formula & symmetry & functional & ⟨d⟩ from the Sb site to its 4 NNs [Å] \\
\hline
monoclinic OSbTa & #14 & PBEsol & 2.892 \\
monoclinic Al$_5$As$_5$PSb & #8 & r2SCAN & 2.765 \\
SbGa4PAs4 & Cm & PBE & 2.806 \\
monoclinic Al$_5$As$_3$P$_3$Sb & #8 & PBE & 2.734 \\
monoclinic O$_7$Sb$_2$Sn$_2$ & #14 & PBEsol & 1.933 \\
SbPO5 & Cc & PBE & 1.920 \\
monoclinic ordered Al$_{0.25}$In$_{0.75}$Sb & #8 & r2SCAN & 2.798 \\
monoclinic Al$_2$Ga$_4$P$_3$Sb$_3$ & #6 & PBEsol & 2.601 \\
Ga2Al2N3Sb & Pm & PBEsol & 2.742 \\
monoclinic AsO$_8$PSb$_2$ & #5 & PBE & 2.131 \\
monoclinic Ga$_3$NSb$_2$ & #9 & PBEsol & 2.646 \\
monoclinic AlAsGa$_3$Sb$_3$ & #8 & r2SCAN & 2.646 \\
monoclinic bismuth antimonate & #14 & PBEsol & 1.933 \\
monoclinic AgCoSb$_4$ & #14 & PBE & 2.761 \\